Calculated properties

## ordered Hf0.2Ti0.8N (I4/mmm), (110) surface plane
DFT (r2SCAN) results
specific surface energy: 1.44 J m-2

## SrBi2O4 (Pnma)
r2SCAN+rVV10 results
magnetic moment: 0.00 Bohr magnetons per atom

## LaNb3O9 (Pnma), (100) surface plane
DFT (r2SCAN) results
specific surface energy: 1.08 J m-2

## BaZr6Pb (Cmcm)
DFT-PBEsol results
atomic volume: 26.2 Å³ per atom

## TiRu2Al5Si (C2)
DFT (r2SCAN) results
enthalpy of formation: -0.55 eV/atom

## Be2AlSbTe2 (Cc), Mg on Al's site
a hydrogen-like model (on r2SCAN+rVV10's band mass) results
remark: a hydrogen-like estimate
Mg acceptor level above the valence band maximum: 0.05 eV
depth of the deepest CTL from the closest band edge: 0.05 eV

## Cs2ZrO3 (Cmce)
r2SCAN+rVV10 results
energy relative to competing phases: 96 meV atom⁻¹

## ScNiC2 (P4/nmm), (001) surface
the study of adsorption in HSE06+D4 (starting from r2SCAN's structures) results
H* adsorption energy ΔE_ads (hybrid DFT, HSE06+D4): -0.23 eV
HSE06-D4 adsorption energy of CO: -0.91 eV
hydrogen adsorption energy minus CO adsorption energy from HSE06 with the D4 dispersion correction: 0.68 eV

## NaMn5Ir4As (P4/nmm)
DFT (r2SCAN) results
calculated band gap Eg: 0.00 eV

## Ba5Sb2O2 (P4/mmm)
an optimally tuned hybrid (PBE-based) results
tuned percentage of short-range HF exchange: 31.5 %
quadratic spread of the Wannier function used to tune the functional: 4.78 Å²

## Hf3PdSb7 (Pnma), (100) surface plane
RPBE results
adsorption energy of atomic hydrogen at the GGA-RPBE level: 0.03 eV

## BeAl2C2 (P3m1)
DFT (r2SCAN) results
atomic volume: 9.2 Å³ per atom

## Na2CaCl4 (Pbam), (111) surface plane
DFT (r2SCAN) results
specific surface energy: 0.29 J m-2

## trisodium orthovanadate (Pnma), (310) surface plane
DFT (r2SCAN) results
specific surface energy: 0.44 J m-2

## MnIrSi2 (Fm-3m), compare: mixture
DFT-PBEsol results
V0 (PBEsol): 11.78 Å³ per atom
PBEsol formation enthalpy ΔHf at 0 K: -0.535 eV/atom

## RbTiO3 (P-1), (120) surface plane
DFT (r2SCAN) results
specific surface energy: 0.40 J m-2